Compound  Symmetry  Method  Result
rhombohedral NiF3  R-3, No. 148  PBE+U  volume 11.7 Å³/atom
CaGeO3 perovskite  Pnma  hybrid DFT (HSE06)  computed band gap 3.92 eV